DFT results

1. the reaction IrCp(CO)2* → Ir(CO)2* + (Cp)* on Ir(211) precovered with 7.7 O per nm², 1.82 nm² cell: harmonic transition-state theory on RPBE//rev-vdW-DF2 (remark: the barrier may be too high, as the path starts above the reactants' lowest state; no saddle was found on the path; may be too fast, as any rise to the separated fragments isn't counted) decadic logarithm of the reactive sticking coefficient at 300 °C in the absence of blocking by the layer -15.2
2. the reaction HCOOH* → CHOH* + O* on Ru(0001) precovered with 1.3 chd per nm², 1.59 nm² cell, chd: 1,3-cyclohexadiene: harmonic transition-state theory on optB88-vdW//rev-vdW-DF2 (remark: the same calculation in rev-vdW-DF2 missed its lab check on clean surfaces' barriers; the search may have missed a lower arrangement of the layer; any barrier to entering the layer is left out) decadic logarithm of the reactive sticking coefficient at 300 °C in the absence of blocking by the layer -3.1